First-principles data

- 4H-SiC, Nb-for-C substitution, 4H polytype, quasi-cubic (k) C site, charge +2, 1 unpaired electron, Nb relaxed off the site, no free-carrier scattering, 1e20 defects/cm³: PBEsol (partly with r²SCAN force constants) + T-matrix and Boltzmann transport (remark: the same calculation in r2SCAN missed its lab check on dopants that give free carriers; the defect's scattering is probably a little low; leaves out scattering by the defect's spin or reorientation; from a small supercell, whose images affect the defect strongly) mean phonon-defect scattering rate (2 THz) 1.4 ns⁻¹, mean phonon-defect scattering rate (3 THz) 13 ns⁻¹, mean phonon-defect scattering rate (4 THz) 270 ns⁻¹, mean phonon-defect scattering rate (6 THz) 180 ns⁻¹, mean phonon-defect scattering rate (8 THz) 210 ns⁻¹, mean phonon-defect scattering rate (12 THz) 230 ns⁻¹